Computed values

crystal  symmetry  case  theory  remark  formation energy [eV]
PtGeTe  P213, cubic  neutral Ge interstitial, supercell size: 24 atoms, reference: pure elements  hybrid DFT (HSE06)  doubtful: it includes the strain energy of another functional's geometry  3.34
Al3Pt4Sc  R-3m, rhombohedral  neutral antisite Pt on the Sc sublattice, supercell size: 32 atoms, reference: pure elements  r2SCAN+SOC  doubtful: it includes the strain energy of another functional's geometry  2.56
Ir4YCa  F-43m, cubic  neutral B interstitial, supercell size: 24 atoms, reference: pure elements  r2SCAN+SOC  doubtful: it includes the strain energy of another functional's geometry  1.49
InCu2Rh  I-4m2, tetragonal  neutral antisite In on the Rh sublattice, supercell size: 32 atoms, reference: pure elements  hybrid DFT (HSE06)  doubtful: it includes the strain energy of another functional's geometry  1.75
ordered In0.25Al0.75P0.75Sb0.25  R3m, rhombohedral  neutral missing In atom, supercell size: 32 atoms, reference: pure elements  DFT (PBEsol)  -  3.48
CaB2S4  Cc, monoclinic  neutral missing S atom (site 2 of 4), supercell size: 42 atoms, reference: pure elements  DFT (PBEsol)  -  3.16
Mo2WSe2Te4  P-6m2, hexagonal  neutral antisite Mo on the W sublattice, supercell size: 36 atoms, reference: pure elements  MACE-MPA-0 (machine-learned potential)  doubtful: it includes the strain energy of another functional's geometry  -0.32
Ba2Al3  P-1  neutral Al vacancy (site 2 of 2), 30-atom cell, Ba-rich  PET-MAD-S 1.6 (machine-learned potential)  -  0.37
Ge2Si9C  Cm, monoclinic  neutral Ge interstitial, supercell size: 36 atoms, reference: pure elements  hybrid DFT (HSE06)  doubtful: it includes the strain energy of another functional's geometry  4.18
Ti5ZrN6  P4/mmm, tetragonal  neutral N interstitial, supercell size: 48 atoms, reference: pure elements  DFT (r2SCAN)  -  3.16
Hf2MgC  P63/mmc, hexagonal  neutral missing Hf atom, supercell size: 32 atoms, reference: pure elements  optB88-vdW  doubtful: it includes the strain energy of another functional's geometry  4.11
ordered SnS0.5Se0.5  R3m, rhombohedral  neutral antisite S on the Sn sublattice (next to 3 S), supercell size: 28 atoms, reference: pure elements  r2SCAN+rVV10  doubtful: it includes the strain energy of another functional's geometry  0.88
Zr2RuGe2  P4/mbm  neutral Ru vacancy, 30-atom cell, from the pure elements  r2SCAN+rVV10+SOC  doubtful: it includes the strain energy of another functional's geometry  2.35
PtAu2Cu3  C2/m  neutral Cu vacancy (next to 6 Au, 4 Cu and 2 Pt), 36-atom cell, from the pure elements  rev-vdW-DF2  doubtful: it includes the strain energy of another functional's geometry  0.81
ordered YHf0.5Zr0.5N2  P2/m, monoclinic  neutral missing Y atom (site 1 of 2), supercell size: 64 atoms, reference: pure elements  SevenNet-l3i5 (machine-learned potential)  -  2.56
BaLiP  P63/mmc, hexagonal  neutral missing P atom, supercell size: 24 atoms, reference: pure elements  PBEsol+D3(BJ)  doubtful: it includes the strain energy of another functional's geometry  3.73
La8Sb5Te  I-4, tetragonal  neutral missing Sb atom (site 1 of 2), supercell size: 28 atoms, reference: pure elements  DFT (LDA)  doubtful: it includes the strain energy of another functional's geometry  4.05
AlSc4YN6  Pmm2, orthorhombic  neutral missing Y atom, supercell size: 48 atoms, reference: pure elements  PET-OMat-S (machine-learned potential)  -  7.90
ordered Mg0.25Zn0.75Se0.25Te0.75  Cm, monoclinic  neutral antisite Se on the Te sublattice (next to 2 Mg and 2 Zn), supercell size: 32 atoms, reference: pure elements  DFT (PBEsol)  -  -0.69
Sn2CuCo  P-6m2, hexagonal  neutral missing Sn atom (next to 6 Co), supercell size: 32 atoms, reference: pure elements  r2SCAN-L  doubtful: it includes the strain energy of another functional's geometry  2.86
Au3TlO6  C2/m, monoclinic  neutral He interstitial, supercell size: 30 atoms, reference: pure elements  HSE06+D3(BJ)  doubtful: it includes the strain energy of another functional's geometry  0.53
Mo2W3Nb2  R-3m, rhombohedral  neutral antisite W on the Nb sublattice, supercell size: 28 atoms, reference: pure elements  hybrid DFT (HSE06)  doubtful: it includes the strain energy of another functional's geometry  0.31
Zn3Zr  P63/mmc, hexagonal  neutral missing Zr atom, 24-atom simulation cell, Zn-rich chemical potentials  DFT (PBEsol)  -  1.04
SrIn4Ga3  P4/mmm  neutral Sr vacancy, 32-atom cell, from the pure elements  DFT (PBEsol)  -  2.25